Simulation summary

monoclinic AlGa3In2P6 (Pm, monoclinic), Pb substituting for Ga (site 2 of 3), 1-in-6 replacement / GGA-PBEsol (remark: doubtful) / M_tot per cell: 0.254 μ_B / highest spin moment of any atom: 0.036 μ_B
TlHBr2, (100) slab, with a thickness of about 7 Å, orientation given in the ordered crystal's own axes / DFT-LDA / CBM depth below vacuum: 3.68 eV
trigonal Bi2Pd4Sr3Sb2 (P-3m1, trigonal), neutral Pd-site vacancy (8-fold site), supercell size: 44 atoms, reference: pure elements / rev-vdW-DF2 (remark: doubtful: it includes the strain energy of another functional's geometry) / formation energy: 0.30 eV
TbPd2Ge2 (I4/mmm), (100) surface, 8.4 Å film / r²SCAN / net magnetic moment μ: 1.22 μ_B/atom
β-VLi3F6, neutral vanadium on the Li site (site 5 of 5), 60-atom host supercell / GGA-PBEsol / calculated largest spacing between adjacent energy levels near the Fermi level: 1.177 eV / calculated HOMO-LUMO energy gap ΔE_HL: 0.000 eV
In6Ga2Bi (C2/m), (100) surface, 9.6 Å film / WC (remark: doubtful: it includes the strain energy of another functional's geometry) / surface energy: 0.50 J m⁻²
monoclinic PbAg2Br4 (C2/m, monoclinic), (110) slab, 12.7 Å thick layer / HSE / IP: 6.91 eV
SrAg4Zn (P3m1), Y substituting for Sr, 1 in 9 / MS0 / electronic density of states near the Fermi level (within about 0.4 eV): 0.391 states/eV per atom